With DFT-LDA, we obtain for Y2ZnGeO6 (R3) (remark: without LO-TO splitting) a top optical phonon of 681 cm-1.
With r²SCAN, we obtain for Mg₂Hg₃OTe₄ (R3m, no. 160) (remark: without LO-TO splitting) a top optical phonon of 398 cm-1.
With PET-MAD-S 1.6+D3(BJ) (machine-learned potential), we obtain for Ag₂ZrCl₆ (R3̄, no. 148) (ε_biax = +2% in the (0001) plane) (remark: without LO-TO splitting) a top optical phonon of 318 cm-1.
With GGA-PBEsol, we obtain for BaAgZn₂ (R3̄m, no. 166) (remark: without LO-TO splitting) a top optical phonon of 173 cm-1.